Computed values

Y2Zn2Al (Immm) / DFT (r2SCAN) / electric field gradient V_zz at Y 2.86 ×10²¹ V/m² / quadrupole asymmetry parameter for yttrium 0.48 / electric field gradient V_zz at Zn 2.44 ×10²¹ V/m² / quadrupole asymmetry parameter for zinc 0.86 / size of the Zn NMR quadrupolar coupling C_Q 7.21 MHz / highest zero-field quadrupole resonance frequency of the Zn nuclei 1.95 MHz
trigonal Rb₃Na₂UF₉ (P3̄m1, No. 164) / r²SCAN+U / electric field gradient V_zz at Na -0.076 ×10²¹ V/m² / quadrupole asymmetry parameter for sodium 0.00 / size of the Na NMR quadrupolar coupling C_Q 0.192 MHz / highest zero-field quadrupole resonance frequency of the Na nuclei 0.096 MHz